DFT results

inverse spinel CuFe2O4 (space group Imma) by r2SCAN+rVV10 -> cohesive energy 5.06 eV per atom
CdCl2-type CoCl2 (space group R-3m) by r2SCAN+D4 -> spin moment of Co 2.60 μB; vs lab value: ordered moment = 3.1 μB (rhombohedral, for Co, neutron diffraction)